Calculated properties

Co2ZnGa (P4/mmm) by DFT (r2SCAN) => ρ 8.93 g/cm^3
NH4ZrSnF7 (Pmna) by DFT (r2SCAN) => ρ 3.78 g/cm^3
Fe4Pt5 (I4/mmm, tetragonal) by DFT (r2SCAN) => ρ 15.6 g/cm^3
TiNiPdSn (F-43m, cubic) by DFT (r2SCAN) => ρ 8.98 g/cm^3
HfPd5Zn4 (P4/mmm, tetragonal) by DFT (r2SCAN) (remark: elastically unstable) => ρ 11 g/cm^3
PdCu2Zn4 (I4/mmm) by DFT (r2SCAN) (remark: elastically unstable) => ρ 8.19 g/cm^3
MnFe4Si3 (Amm2, orthorhombic) by DFT (r2SCAN) => ρ 6.49 g/cm^3
BiAsO4 (Cmcm) by DFT (r2SCAN) => ρ 6.54 g/cm^3 [measured: BiAsO4 (monoclinic, P21/c): density 7.14 g/cm³ (298 K)]
La8Co3Ni2 (C2/m, monoclinic) by DFT (r2SCAN) => ρ 6.28 g/cm^3
Ti4N3 (R-3m, rhombohedral) by DFT (r2SCAN) => ρ 5.19 g/cm^3
K3Gd(BO3)2 (Pnnm, orthorhombic) by DFT (r2SCAN) => ρ 3.61 g/cm^3
Pa(PO4)F2 (Pmmn, orthorhombic) by r2SCAN+rVV10 => ρ 4.38 g/cm^3
AgHgPO4 (Fdd2, orthorhombic) by DFT (r2SCAN) => ρ 6.99 g/cm^3
SrPtGeO5 (C2/c, monoclinic) by DFT (r2SCAN) => ρ 7.02 g/cm^3
RhRuTe6 (P-1, triclinic) by r2SCAN+rVV10 => ρ 8.01 g/cm^3
Ba3Ag2P4 (C2/m, monoclinic) by r2SCAN+rVV10 => ρ 5.56 g/cm^3
BaCuTaS4 (P21/m, monoclinic) by r2SCAN+rVV10 => ρ 4.95 g/cm^3
SeO2 (Cc) by r2SCAN+rVV10 (remark: elastically unstable) => ρ 3.97 g/cm^3 [measured: SeO2 (selenolite, P42/mbc): density 4.162 g/cm³]
SrYCuSeS2 (Cmcm, orthorhombic) by DFT (r2SCAN) (remark: elastically unstable) => ρ 4.58 g/cm^3
Rb2CuFe(CN)6 (I4/mmm, tetragonal) by DFT (r2SCAN) => ρ 2.71 g/cm^3
La7YAl8O24 (Pm-3m, cubic) by DFT (r2SCAN) => ρ 6.41 g/cm^3
CuSiP2 (I-42d, tetragonal) by DFT (r2SCAN) => ρ 3.60 g/cm^3
CeMg12 (I4/mmm) by DFT (r2SCAN) => ρ 2.29 g/cm^3
Nb3O (R-3c, rhombohedral) by DFT (r2SCAN) => ρ 8.22 g/cm^3